First-principles data

MoO2(HCl)N adsorbed on the Mo/N-terminated (001) surface of β-Mo2N was studied in rev-vdW-DF2 (remark: some starts fell apart, so it may be short-lived), where its longest intra-adsorbate Mo-O bond length equals 1.87 Å.